We ran revPBE on LaSb5O12 in R-3m, #166 (+2.4% isotropic strain within the (0001) plane) and found that its CBM effective mass is 1.25 m₀.
When a sheet of TaWSe2S2 is calculated with LDA, the average DOS within approximately ±0.2 eV of the Fermi level is 0.481 states/eV per atom.